| Formula | Space group | Method | Formation energy [eV per atom] |
|---|---|---|---|
| ZnTa3S6 | P6322 | r²SCAN | -1.18 |
| Ba3F3N | P21/m | r2SCANh | -2.89 |